Simulation summary

1. Rh substituting for Al at the asymmetric 52.2° grain boundary (3 -4 0)/(2 -11 10) (Σ75) in CsCl-type RhAl, lowest arrangement found, 3.01 antisite atoms per nm²: RPBE (remark: not checked against measurements) ⟨E_seg⟩ per antisite atom (bulk RhAl substitutional reference, negative if bound) -1.22 eV